Q: What does DFT (r2SCAN) give for InAl5P4Sb2 in P3m1?
A: The lowest optical phonon at the zone centre (negative if imaginary) is 31.55 cm⁻¹.

Task: estimate the hybrid DFT (HSE06) result for YSc2Rh3Ni6 in C2/m, monoclinic (remark: doubtful: it relaxed to a cell whose proportions differ from the given one's by over 8%).
Answer: net moment 0.33 μB per atom

Q: What does hybrid DFT (HSE06) give for Cs4Ca4SbPAs2 in I4mm, tetragonal (remark: doubtful: it includes the strain energy of another functional's geometry)?
A: The energy of mixing from Cs2Ca2PAs and Cs2Ca2SbAs in the P4mm structure is 1.073 meV/atom.

Task: estimate the PET-OMAD-S (machine-learned potential) result for HfTaMo2 in P4/mmm, tetragonal.
Answer: shear modulus (Hill average) 38.19 GPa, Young's modulus (Hill average) 106.6 GPa, elastic constant C11 246.2 GPa, elastic constant C12 141.1 GPa, elastic constant C13 134.6 GPa and elastic constant C33 231.4 GPa

Task: estimate the hybrid DFT (HSE06) result for MgAg2Cu in I4/mmm, tetragonal (+1.2% biaxial strain in the (110) plane).
Answer: volume 16.7 Å³ per atom

Task: estimate the hybrid DFT (HSE06) result for ordered Si0.5Ge0.5 in R-3m, rhombohedral (+3% biaxial strain in the (11-20) plane, other dimensions held).
Answer: computed smallest direct gap 1.147 eV

Q: What does PET-MAD-S 1.6 (machine-learned potential) give for Ga2Al2BiSb3 in C2, monoclinic?
A: The volume is 29.9 Å³ per atom.

Task: estimate the PET-MAD-S 1.6 (machine-learned potential) result for FrCs3Br4 in Cmmm, orthorhombic (remark: without LO-TO splitting).
Answer: top optical phonon 71 cm⁻¹